DFT results

1. tin(IV) sulfide (SnS2) (space group I-42d, no. 122): DFT-PBEsol formation energy from the elements -0.3 eV per atom [lab value: SnS2 (P-3m1): formation enthalpy -153.6 kJ/mol (298 K)]
2. Os2MnCoSn8 (space group P4212, no. 90), superlattice with a 2 + 2 repeat: SevenNet-0 (machine-learned potential) formation energy from the elements 0.0 eV per atom
3. VZnAl2 (space group I-4m2, no. 119): PET-OMAD-S (machine-learned potential) formation energy from the elements -0.2 eV per atom
4. AgAuZnGeTe4 (space group I-4, no. 82), superlattice with a 1 + 1 repeat: PET-OMat-S (machine-learned potential) formation energy from the elements -0.2 eV per atom
5. SrZrAs2 (space group P63/mmc, no. 194): DFT-PBEsol formation energy from the elements -1.2 eV per atom
6. InAlSe3 (space group R3m): DFT-r2SCAN (remark: doubtful: it includes the strain energy of another functional's geometry) formation energy from the elements -0.8 eV per atom
7. L12-ordered CrPt3: DFT (LDA) formation energy from the elements -0.2 eV per atom
8. RbHTe (space group P21/m, no. 11): TM formation energy from the elements -0.6 eV per atom
9. ZnPd3 (space group P63/mmc, no. 194): DFT-r2SCAN (remark: doubtful: it includes the strain energy of another functional's geometry) formation energy from the elements -0.3 eV per atom
10. Sr2LiCuP2 (space group Pmm2, no. 25), superlattice with a 2 + 2 repeat: rMS-RPBEl formation energy from the elements -0.8 eV per atom
11. SnPbMg2Se2Te2 (space group P3m1, no. 156), superlattice with a 1 + 1 repeat: DFT-PBEsol formation energy from the elements -0.6 eV per atom
12. CuGeAsTe (space group R3m): OFR2 (remark: doubtful: it includes the strain energy of another functional's geometry) formation energy from the elements 0.0 eV per atom
13. Sc2AgCu (space group Cmcm): rMS-RPBEl (remark: doubtful: it includes the strain energy of another functional's geometry) formation energy from the elements -0.3 eV per atom
14. V3Cr3Sn2 (space group R-3), 2 + 2 superlattice: r²SCAN+rVV10 formation energy from the elements 0.1 eV per atom
15. rock-salt TiN (space group Fm-3m): RPA@r²SCAN formation energy from the elements -1.8 eV per atom [lab value: formation enthalpy -337.6 kJ/mol (osbornite, 298 K)]
16. ZrPdPtSiGe (space group C222, no. 21), superlattice with a 1 + 1 repeat: DFT-r2SCAN formation energy from the elements -0.7 eV per atom
17. GdInAl2 (space group P4/mmm, no. 123): PET-OMat-S (machine-learned potential) formation energy from the elements -0.4 eV per atom
18. Y2Co4SiGe (space group Amm2), 1 + 1 superlattice: SevenNet-0 (machine-learned potential) formation energy from the elements -0.6 eV per atom
19. CsGdS2 (space group R-3m, no. 166): DFT-r2SCAN (remark: doubtful: it includes the strain energy of another functional's geometry) formation energy from the elements -2.1 eV per atom
20. MgAt2 (space group I-42d, no. 122): r²SCAN+SOC formation energy from the elements -0.8 eV per atom
21. Lu2NiIrAl4 (space group Amm2), 1 + 1 superlattice: DFT-PBEsol formation energy from the elements -0.7 eV per atom
22. PtIn2 (space group Fm-3m, no. 225): DFT-r2SCAN formation energy from the elements -0.6 eV per atom
23. CrMoB3 (space group Amm2, no. 38), superlattice with a 1 + 1 repeat: DFT-r2SCAN (remark: doubtful: it includes the strain energy of another functional's geometry) formation energy from the elements -0.4 eV per atom
24. Pt3PdCoNiSi3Ge3 (space group P1, no. 1), superlattice with a 2 + 2 repeat: DFT-r2SCAN formation energy from the elements -0.4 eV per atom
25. NiAu2Zn (space group P4/mmm, no. 123): DFT-PBEsol formation energy from the elements -0.1 eV per atom
26. SrPbBr (space group R-3m, no. 166): SevenNet-l3i5 (machine-learned potential) formation energy from the elements -1.3 eV per atom
27. Al3SbTe2 (space group I4/mmm, no. 139): PET-OMAD-S (machine-learned potential) formation energy from the elements -0.2 eV per atom
28. YZrCoNiAl (space group Pmm2, no. 25), superlattice with a 2 + 2 repeat: DFT-PBEsol formation energy from the elements -0.4 eV per atom
29. EuLiTeH (space group P4/nmm, no. 129): DFT-PBEsol formation energy from the elements -1.1 eV per atom
30. CaCuSb (space group F-43m, no. 216): PET-OMAD-S (machine-learned potential) formation energy from the elements -0.6 eV per atom
31. MnCoSi (space group Pnma, no. 62): DFT-HSE06 (remark: doubtful) formation energy from the elements -0.3 eV per atom
32. Sr2La2CoRh (space group Amm2), 1 + 1 superlattice: optB86b-vdW (remark: doubtful: it includes the strain energy of another functional's geometry) formation energy from the elements -0.2 eV per atom